First-principles data

Within DFT-r2SCAN, GaPdY (Pnma, No. 62) is found to have a formation energy of -0.94 eV per atom.
Within DFT-r2SCAN, AgScF5 (Immm) is found to have a distance to the next valence band of its spin of 0.25 eV.
Ce4CNH2 (P2/m) was studied in DFT-r2SCAN, where its mean Bader charge (Ce) equals 1.30 e, its mean Bader charge (C) equals -1.95 e, its mean Bader charge (N) equals -1.78 e and its mean Bader charge (H) equals -0.75 e.
Within r²SCAN+rVV10, cotunnite (PbCl2) is found to have a field gradient Vzz (Pb) of 4.70 ×10²¹ V/m² and a field gradient's asymmetry (Pb) of 0.09.
marcasite-type RuAs2 was studied in DFT-r2SCAN, where its electron density of states mass equals 1.5 m_e, its effective density of conduction states at 300 K equals 4.5e+19 per cm³, its distance to the next conduction band equals 0.30 eV, its hole mass equals 0.39 m_e, its hole density of states mass equals 1.1 m_e and its effective density of valence states at 300 K equals 2.8e+19 per cm³.
NdB2C2 (P4/mbm, No. 127) was studied in DFT-r2SCAN, where its mean Bader basin volume (Nd) equals 17.9 Å³, its mean Bader basin volume (B) equals 3.7 Å³ and its mean Bader basin volume (C) equals 15.1 Å³.
Within r²SCAN+U, IrCu2K2O6 (R-3m, No. 166) is found to have a permittivity at 633 nm (ε1) of -1.0 and a permittivity at 633 nm (ε2) of 4.2.
Within r²SCAN+rVV10, IrBaAs (P2_13, No. 198) is found to have a colour CIELAB (L*) of 74, a colour CIELAB (a*) of -9, a colour CIELAB (b*) of 0.00 and a colour CIELAB (C*) of 9.
Within DFT-r2SCAN, PdPtAu6 (P4/mmm) is found to have a mean Bader basin volume (Pd) of 15.3 Å³, a mean Bader basin volume (Pt) of 17.3 Å³ and a mean Bader basin volume (Au) of 17.0 Å³.
PtCoSr2O6 (P2_1/c, No. 14) was studied in r²SCAN+U, where its net magnetic moment equals 0.50 μB per atom.
Within r²SCAN+rVV10, HgCaBr2 (R-3m, No. 166) is found to have a mean Bader basin volume (Ca) of 13.5 Å³, a mean Bader basin volume (Hg) of 45.6 Å³ and a mean Bader basin volume (Br) of 39.0 Å³.
Within DFT-r2SCAN, Nb4SbS8 (P63/mmc) is found to have a nearest neighbours (Nb–S) of 2.46 Å and a nearest neighbours (Sb–S) of 2.73 Å.